Calculated properties

## alpha-AgGaO$_2$, +4.5% [11$\bar{2}$0]/[0001] shear strain
HSE06 results
average nearest-neighbor distance ⟨d$_{NN}$⟩: 2.021 angstrom
distance from gallium to the closest atom in its first coordination shell: 1.996 angstrom
maximum first-shell Ga–neighbour separation r$_{max}$: 2.000 angstrom

## trigonal CsKAsH (P3m1), lattice parameters set to CsKPH values
HSE06 results
average nearest-neighbor distance ⟨d$_{NN}$⟩: 2.474 angstrom
mean radius of the first coordination shell around the arsenic site: 1.555 angstrom

## rhombohedral Ta$_2$AlC (R3m), lattice parameters set to Ta$_2$InC values
r²SCAN results
average nearest-neighbor distance ⟨d$_{NN}$⟩: 2.398 angstrom
⟨d⟩ from the Al site to its 12 NNs: 3.055 angstrom

## trigonal Sc$_2$PdAl$_6$ (P$\bar{3}$m1), lattice parameters set to Y$_2$PdAl$_6$ values
r²SCAN results
average nearest-neighbor distance ⟨d$_{NN}$⟩: 2.657 angstrom
⟨d⟩ from the Sc site to its 18 NNs: 3.333 angstrom

## monoclinic Sr$_4$CdHgAs$_4$ (Cm), (001) biaxial strain, ε$_∥$ = +1%, ε$_⊥$ = 0
HSE06 results
average nearest-neighbor distance ⟨d$_{NN}$⟩: 2.900 angstrom
distance from cadmium to the closest atom in its first coordination shell: 2.715 angstrom
maximum first-shell Cd–neighbour separation r$_{max}$: 2.900 angstrom

## HfTa2Mo (P4/mmm), on the lattice of TiTa2Mo
PBEsol results
average nearest-neighbor distance ⟨d$_{NN}$⟩: 2.751 angstrom
⟨d⟩ from the Hf site to its 14 NNs: 3.021 angstrom

## trigonal HgZn$_3$Se$_4$ (P3m1), lattice parameters set to HgZn$_3$S$_4$ values
r²SCAN results
average nearest-neighbor distance ⟨d$_{NN}$⟩: 2.359 angstrom
⟨d⟩ from the Se site to its 4 NNs: 2.396 angstrom

## GaSb, +2.4% [001]/[110] shear strain
r²SCAN results
average nearest-neighbor distance ⟨d$_{NN}$⟩: 2.642 angstrom
distance from antimony to the closest atom in its first coordination shell: 2.642 angstrom
maximum first-shell Sb–neighbour separation r$_{max}$: 2.669 angstrom

## Ti2InN (R3m), on the lattice of Hf2InN
r²SCAN results
average nearest-neighbor distance ⟨d$_{NN}$⟩: 2.414 angstrom
⟨d⟩ from the Ti site to its 3 NNs: 2.146 angstrom

## tetragonal ZrHf$_2$W (P4/mmm), lattice parameters set to ZrTi$_2$W values
PBEsol results
average nearest-neighbor distance ⟨d$_{NN}$⟩: 2.790 angstrom
⟨d⟩ from the Hf site to its 13 NNs: 2.969 angstrom

## tetragonal RuTiAl (I4mm), +2.25% [110]/[001] shear strain
r²SCAN results
average nearest-neighbor distance ⟨d$_{NN}$⟩: 2.583 angstrom
distance from ruthenium to the closest atom in its first coordination shell: 2.579 angstrom
maximum first-shell Ru–neighbour separation r$_{max}$: 2.642 angstrom

## gamma-MoC, (10$\bar{1}$0) biaxial strain, ε$_∥$ = +3%, ε$_⊥$ = 0
r²SCAN results
average nearest-neighbor distance ⟨d$_{NN}$⟩: 2.226 angstrom
distance from molybdenum to the closest atom in its first coordination shell: 2.226 angstrom
maximum first-shell Mo–neighbour separation r$_{max}$: 2.247 angstrom

## orthorhombic Zn$_2$GeO$_4$ (Cmmm), lattice parameters set to Zn$_2$SnO$_4$ values
HSE06 results
average nearest-neighbor distance ⟨d$_{NN}$⟩: 1.949 angstrom
⟨d⟩ from the Ge site to its 6 NNs: 2.011 angstrom

## trigonal Ba$_2$Rh (P$\bar{3}$m1), lattice parameters set to Ba$_2$Au values
r²SCAN results
average nearest-neighbor distance ⟨d$_{NN}$⟩: 3.144 angstrom
⟨d⟩ from the Rh site to its 6 NNs: 3.144 angstrom

## trigonal ZnLaNi$_2$As$_2$ (P$\bar{3}$m1), lattice parameters set to MgLaNi$_2$As$_2$ values
r²SCAN results
average nearest-neighbor distance ⟨d$_{NN}$⟩: 2.587 angstrom
⟨d⟩ from the Zn site to its 12 NNs: 2.703 angstrom

## B2NAs (I-42d), on the lattice of B2NP
r²SCAN results
average nearest-neighbor distance ⟨d$_{NN}$⟩: 1.702 angstrom
⟨d⟩ from the As site to its 4 NNs: 1.978 angstrom

## trigonal Cs$_6$Te$_2$SeS (P3), lattice parameters set to Fr$_6$Te$_2$SeS values
HSE06 results
average nearest-neighbor distance ⟨d$_{NN}$⟩: 3.416 angstrom
mean radius of the first coordination shell around the cesium site: 4.208 angstrom

## InTaO4 (Cmmm), on the lattice of GaTaO4
HSE06 results
average nearest-neighbor distance ⟨d$_{NN}$⟩: 1.934 angstrom
⟨d⟩ from the In site to its 6 NNs: 2.047 angstrom

## MgBi2HfO6 (R3), +1.5% shear strain between [11-20] and [0001]
HSE06 results
average nearest-neighbor distance ⟨d$_{NN}$⟩: 2.074 angstrom
distance from oxygen to the closest atom in its first coordination shell: 2.019 angstrom
maximum first-shell O–neighbour separation r$_{max}$: 2.654 angstrom

## Cd2HgSeTe2 (Cm), +2.25% shear strain between [001] and [010]
HSE06 results
average nearest-neighbor distance ⟨d$_{NN}$⟩: 2.724 angstrom
distance from tellurium to the closest atom in its first coordination shell: 2.816 angstrom
maximum first-shell Te–neighbour separation r$_{max}$: 2.846 angstrom

## trigonal AgScMnCl$_6$ (P312), lattice parameters set to KScMnCl$_6$ values
HSE06 results
average nearest-neighbor distance ⟨d$_{NN}$⟩: 2.595 angstrom
⟨d⟩ from the Ag site to its 6 NNs: 3.130 angstrom

## rhombohedral CuInAu$_2$Sn$_2$ (R3m), lattice parameters set to AgInAu$_2$Sn$_2$ values
r²SCAN results
average nearest-neighbor distance ⟨d$_{NN}$⟩: 2.771 angstrom
⟨d⟩ from the Cu site to its 10 NNs: 3.028 angstrom

## In3GaP2Sb2 (C2), +3% biaxial strain in the (100) plane, other dimensions held
r²SCAN results
average nearest-neighbor distance ⟨d$_{NN}$⟩: 2.580 angstrom
distance from gallium to the closest atom in its first coordination shell: 2.441 angstrom
maximum first-shell Ga–neighbour separation r$_{max}$: 2.718 angstrom

## rhombohedral ZnLaAg$_2$ (R$\bar{3}$m), lattice parameters set to MgLaAg$_2$ values
PBEsol results
average nearest-neighbor distance ⟨d$_{NN}$⟩: 2.894 angstrom
⟨d⟩ from the Zn site to its 6 NNs: 2.855 angstrom

## Zr2SnPtS8 (P3m1), on the lattice of Ti2SnPtS8
r²SCAN+rVV10 results
average nearest-neighbor distance ⟨d$_{NN}$⟩: 2.492 angstrom
⟨d⟩ from the Zr site to its 6 NNs: 2.530 angstrom

## cubic SrBaAgBi (F$\bar{4}$3m), lattice parameters set to SrCaAgBi values
r²SCAN results
average nearest-neighbor distance ⟨d$_{NN}$⟩: 3.397 angstrom
⟨d⟩ from the Ba site to its 8 NNs: 3.397 angstrom

## NiPSe3 (C2/m), +3.6% biaxial strain in the (001) plane, other dimensions held
r²SCAN+rVV10 results
remark: not the ground state
average nearest-neighbor distance ⟨d$_{NN}$⟩: 2.298 angstrom
distance from selenium to the closest atom in its first coordination shell: 2.233 angstrom
maximum first-shell Se–neighbour separation r$_{max}$: 2.235 angstrom

## hexagonal ZrNbC (P$\bar{6}$2m), lattice parameters set to ZrWC values
r²SCAN results
average nearest-neighbor distance ⟨d$_{NN}$⟩: 2.434 angstrom
⟨d⟩ from the Nb site to its 12 NNs: 2.687 angstrom

## cubic Ta$_3$Ru (Fm$\bar{3}$m), lattice parameters set to Ta$_3$Nb values
r²SCAN results
average nearest-neighbor distance ⟨d$_{NN}$⟩: 2.862 angstrom
⟨d⟩ from the Ru site to its 8 NNs: 2.862 angstrom

## epsilon-InSe (P$\bar{6}$m2), +3.38% [1$\bar{1}$00]/[0001] shear strain
HSE06+D3 results
average nearest-neighbor distance ⟨d$_{NN}$⟩: 2.638 angstrom
distance from indium to the closest atom in its first coordination shell: 2.637 angstrom
maximum first-shell In–neighbour separation r$_{max}$: 2.789 angstrom

## trigonal LiSrCuF$_6$ (P312), uniaxial strain ∥ [1$\bar{1}$00]: +2.25%, transverse dimensions constant
HSE06 results
average nearest-neighbor distance ⟨d$_{NN}$⟩: 1.967 angstrom
distance from fluorine to the closest atom in its first coordination shell: 1.887 angstrom
maximum first-shell F–neighbour separation r$_{max}$: 2.064 angstrom

## Cd2Pb2SeTe3 (R3m), on the lattice of Cd2Hg2SeTe3
r²SCAN results
average nearest-neighbor distance ⟨d$_{NN}$⟩: 2.759 angstrom
⟨d⟩ from the Pb site to its 4 NNs: 2.915 angstrom